compound, space group, system, functional, remark, result
LaN3O9, P2_1/c, -, HSE06 hybrid DFT, -, calculated layer band gap 5.37 eV
Ca3InP3, Pnma, "C on P's site, site 4c at 0.05 0.25 0.37", HSE06 hybrid DFT, further charges may be stable, transition level above valence band (0/-1) 0.11 eV; transition level below conduction band (0/-1) 1.56 eV
Fe3V2Ge2, R3m, "(01-12) surface plane, Fe termination above 2 Ge, from the bulk band edges", HSE06 hybrid DFT, -, ionization energy 4.85 eV
FeAlO5P, P2_1/c, "(001) surface plane, O termination above half a plane of O and FeO2, from the bulk band edges", r2SCAN+U, -, electron affinity 3.25 eV
AlGaMn4C2, P-6m2, "(10-11) surface plane, Ga termination above Mn and C", r2SCAN meta-GGA, -, work function 4.38 eV
Ir2HoSi2, P4/nmm, "(100) surface plane, Ir2HoSi2 termination above Ir2HoSi2", r2SCAN meta-GGA, -, outer atoms move out from slab middle (Ho) -0.23 Å; outer atoms move out from slab middle (Si) 0.06 Å
VP2, C2/m, "(001) surface, ending in P over V", r2SCAN meta-GGA, -, outer atoms move out from slab middle (P) -0.52 Å
Ba2SeS, R-3m, "antisite selenium on the sulfur sublattice (Se_S), at the allowed chemical potentials that minimize its formation energy", r2SCAN+rVV10 with HSE06 band edges, -, formation energy with Fermi level in mid gap 0.19 eV
GaInZnO4, R3m, "sulfur substituting for oxygen (S_O), position 3a, x/a = 0, y/b = 0, z/c = 0.36", r2SCAN with HSE06 band edges, further charges may be stable, unpaired electrons (charge +4) 0.00; unpaired electrons (charge +1) 1; unpaired electrons (charge 0) 0.00
Si2BP, I-42d, "(001) surface, ending in BP over 2 Si, from the bulk band edges", r2SCAN meta-GGA, -, electron affinity 4.69 eV
hexagonal perovskite NiBaO3, -, oxygen vacancy (V_O), r2SCAN with HSE06 band edges, -, zero phonon line (hole capture at charge 0) 1.80 eV; relaxation energy (hole capture at charge 0) 0.60 eV; mean phonon energy (hole capture at charge 0) 52 meV; lower bound on the Huang Rhys factor (hole capture at charge 0) 11.6; classical barrier to nonradiative capture (hole capture at charge 0) 0.60 eV; emission peak if radiative (hole capture at charge 0) 1.20 eV
litidionite (CuNaKSi4O10), -, "(01-1) surface plane, half a plane of O termination above Si, O, half a plane of O and O, from the bulk band edges", HSE06 hybrid DFT, -, ionization energy 7.20 eV
TiO2, -, "diffusion of titanium-site aluminum via titanium vacancies, rutile, net charge -5", RPA+ on r2SCAN's orbitals, "The guest and the vacancy have formal charges of one sign, so they may repel, and be kept together only by the definition; this method missed its lab check", migration barrier (in all three dimensions) 1.82 eV
CaHAsO4·H2O, Pbcn, "interstitial H, in the growth that favours it most", r2SCAN+rVV10 with HSE06 band edges, -, formation energy with Fermi level in mid gap 0.35 eV
LiScS2, R-3m, "(10-14) surface, ending in LiScS2 over LiScS2, from the bulk band edges", HSE06 hybrid DFT, -, ionization energy 5.98 eV
Al3YN4, Cm, antisite aluminum on the yttrium sublattice (Al_Y), r2SCAN with HSE06 band edges, "Its formation energy is below zero at every Fermi level, so either the crystal takes up this defect in bulk, or a competing phase that would limit it isn't listed", zero phonon line (electron capture at charge +1) 3.20 eV; relaxation energy (electron capture at charge +1) 0.77 eV; mean phonon energy (electron capture at charge +1) 69 meV; lower bound on the Huang Rhys factor (electron capture at charge +1) 11.2; classical barrier to nonradiative capture (electron capture at charge +1) 1.91 eV; emission peak if radiative (electron capture at charge +1) 2.43 eV